Computed values

We ran DFT (r2SCAN) on HfTa4C2N2 in #12 and found that its density of states within about 0.4 eV of the Fermi energy is 0.356 states/eV per atom and its enthalpy of mixing ΔH_mix from the I4/m end members HfTa4N4 and HfTa4C4 is 8.338 meV atom⁻¹.

We ran rMS-RPBEl on a neutral Nb vacancy (site 3 of 3) in Nb10Si6C in P-31m (34-atom cell) and found that its density of states within about 0.4 eV of the Fermi energy is 0.458 states/eV per atom.

When BaLaGe2 in #63 is calculated with DFT (r2SCAN), the density of states within about 0.4 eV of the Fermi energy is 0.649 states/eV per atom.

We ran r2SCAN+SOC on a Pd-for-Cu substitution (10-fold site) in Ir2Cu3Al5 in #12 (substituted fraction x = 1/12) and found that its density of states within about 0.4 eV of the Fermi energy is 0.293 states/eV per atom.

We ran DFT (PBEsol) on a neutral W-on-Ti antisite (6-fold site) in Ti2W2C3 in R3m (28-atom cell) and found that its density of states within about 0.4 eV of the Fermi energy is 0.402 states/eV per atom.

We ran hybrid DFT (HSE06) on a neutral Cu vacancy in Ni5CuGe2 in Pbam (32-atom cell) and found that its density of states within about 0.4 eV of the Fermi energy is 0.298 states/eV per atom.

We ran mTASK on a neutral Ca vacancy in Ca3La5Se8 in R-3m (32-atom cell) and found that its density of states within about 0.4 eV of the Fermi energy is 0.362 states/eV per atom.

We ran DFT (r2SCAN) on a Sn-for-Cu substitution in orthorhombic SrCuO2 (substituted fraction x = 1/8) and found that its density of states within about 0.4 eV of the Fermi energy is 0.231 states/eV per atom.

When a neutral Sc-site vacancy in ScVF6 in #225 (32 atoms per supercell) is calculated with TM, the density of states within about 0.4 eV of the Fermi energy is 0.252 states/eV per atom, the spin polarization ratio near the Fermi energy is 98.11 %, the net spin magnetic moment per cell is 5 μ_B and the largest local spin magnetic moment μ_spin is 1.835 μ_B.

When TaZn3 in #123 is calculated with DFT (r2SCAN), the density of states within about 0.4 eV of the Fermi energy is 0.235 states/eV per atom.

When TaNbW2Co12 in #42 is calculated with DFT (r2SCAN), the density of states within about 0.4 eV of the Fermi energy is 0.823 states/eV per atom, the spin polarization ratio near the Fermi energy is -42.59 % and the largest local spin magnetic moment μ_spin is 1.325 μ_B.

When Ru2FeAl in #166 is calculated with DFT (r2SCAN), the density of states within about 0.4 eV of the Fermi energy is 0.547 states/eV per atom and the largest local spin magnetic moment μ_spin is 3.057 μ_B.

We ran rSCAN on C15 NbCo2 in Fd-3m and found that its density of states within about 0.4 eV of the Fermi energy is 1.450 states/eV per atom.

When Zr substituting for Nb in Sc2NbSi2 in P4/mbm (1 in 6) is calculated with MS-B86bl, the density of states within about 0.4 eV of the Fermi energy is 0.797 states/eV per atom.

When a La-for-Sr substitution in Sr3Ni4Sb4 in #121 (substituted fraction x = 1/9) is calculated with DFT-LDA, the density of states within about 0.4 eV of the Fermi energy is 0.686 states/eV per atom.

We ran optB88-vdW on a neutral Xe interstitial in MnCr2GeSe6 in #146 (30 atoms per supercell) and found that its density of states within about 0.4 eV of the Fermi energy is 0.475 states/eV per atom, its spin polarization ratio near the Fermi energy is 19.15 %, its net spin magnetic moment per cell is 28.25 μ_B and its largest local spin magnetic moment μ_spin is 3.888 μ_B.